Calculated properties

When HfCl4 adsorbed on AlN(0001) with θ(NH$_{2}$) = 0.75 and θ(NH$_{3}$) = 0.25 per top-layer Al atom (cell footprint 1.00 nm²) is calculated with r²SCAN+rVV10 (remark: the polar slab has an unscreened field), the d$_{min}$(Hf_molecule–N_surface) is 2.24 angstrom, the d$_{min}$(Cl_molecule–H_surface) is 2.11 angstrom, the Δd$_{max}$(Hf–Cl)/d$_{0}$ upon adsorption is 10 % and the sum of the Bader net atomic charges over the adsorbed molecule is -0.23 e.
When HfI4 adsorbed on amorphous Si$_{3}$N$_{4}$ with 4.3 NH$_{2}$ and 4.3 NH per 100 Å² of surface (cell footprint 1.16 nm²) is calculated with r²SCAN+rVV10 (remark: includes a surface proton's move; one patch of a glass that a learned potential made; the slab has a lower form), the d$_{min}$(Hf_molecule–N_surface) is 1.97 angstrom, the Δd$_{max}$(Hf–I)/d$_{0}$ upon adsorption is 9 % and the sum of the Bader net atomic charges over the adsorbed molecule is -0.25 e.
We ran r²SCAN+rVV10 on tetrakis(ethylmethylamido)hafnium adsorbed on pristine (100) surface of TiN (cell footprint 1.16 nm²) (remark: crowded by its periodic images) and found that its d$_{min}$(Hf_molecule–N_surface) is 2.28 angstrom, its d$_{min}$(N_molecule–Ti_surface) is 2.34 angstrom, its Δd$_{max}$(Hf–N)/d$_{0}$ upon adsorption is 8 % and its sum of the Bader net atomic charges over the adsorbed molecule is -0.24 e.
When methoxo(methyl)bis(methylcyclopentadienyl)hafnium adsorbed on bare cubic TaN(100), distorted (1.54 nm² cell) is calculated with r²SCAN+rVV10 (remark: a structure isn't fully relaxed; its electronic state is in doubt; the ideal slab's distortion is peculiar to this cell), the d$_{min}$(Hf_molecule–N_surface) is 2.16 angstrom, the d$_{min}$(O_molecule–Ta_surface) is 2.12 angstrom, the d$_{min}$(C_molecule–Ta_surface) is 2.62 angstrom, the Δd$_{max}$(Hf–O)/d$_{0}$ upon adsorption is 19 % and the sum of the Bader net atomic charges over the adsorbed molecule is -0.16 e.